With PBEsol, we obtain for the (101) surface plane of Ga$_{4}$ScTa$_{2}$ (I4/mmm, no. 139) (12.6 Å film) a work function of 4.58 eV.

With PBEsol, we obtain for a (10-10) film of AlMgZr (about 14 Å thick (on the ordered crystal's own axes), with Si for the outermost Al) (remark: doubtful: the average over energy may be far from the value at the Fermi level itself, and can even change the other way) a density of states within about 0.2 eV of the Fermi level of 0.648 states/eV per atom.

With HSE06+D3(BJ), we obtain for P replacing S (site 2 of 6) in PtS$_{6}$SnZr (P3m1, no. 156) (1 in 24) a calculated widest gap near the Fermi level of 0.654 eV and a calculated gap between filled and empty levels of 0.000 eV.

With r2SCAN50, we obtain for a neutral Fr vacancy defect in AgFrS (Cmcm, no. 63) (24-atom cell) a calculated gap between filled and empty levels of 0.000 eV.